First-principles data

Mg2NiO3 (Immm), -1% uniaxial strain along [100] / rigid-ion Morse (force field) / highest zone-centre vibration of the computed cell 706.6 cm⁻¹ / energy relative to the unstrained cell 0.801 meV/atom / uniaxial stress, positive in tension -2.745 GPa
α-LiGaO2 (No. 166) / SevenNet-l3i5 (machine-learned potential) / highest zone-centre vibration of the computed cell 557.3 cm⁻¹
In1 Lu2 Zn1 (No. 139) / PET-OMat-S (machine-learned potential) / highest zone-centre vibration of the computed cell 157.0 cm⁻¹
Ba2 O8 Ti3 (No. 12) / HSE06 hybrid DFT / highest zone-centre vibration of the computed cell 706.3 cm⁻¹
Ni5 Pt1 (No. 10) / EAM (force field) / highest zone-centre vibration of the computed cell 306.1 cm⁻¹
Ag2 Au1 Ti1 (No. 69) / EAM (force field) / highest zone-centre vibration of the computed cell 219.2 cm⁻¹
PbF2 (Fm-3m) / PET-MAD-S 1.6 (machine-learned potential) / highest zone-centre vibration of the computed cell 316.5 cm⁻¹
Ge2 Hf1 O8 Zr1 (No. 119) / r2SCAN+D3(BJ) / highest zone-centre vibration of the computed cell 922.6 cm⁻¹ / energy of mixing from ZrGeO4 and HfGeO4 in the I41/amd structure 0.233 meV/atom